Simulation summary

vdW-DF3-opt1 run on Ti2Si3C5 (Imm2, orthorhombic), N_{C} (next to 4 Si), 1 in 25 finished: substitutional energy = -1.84 eV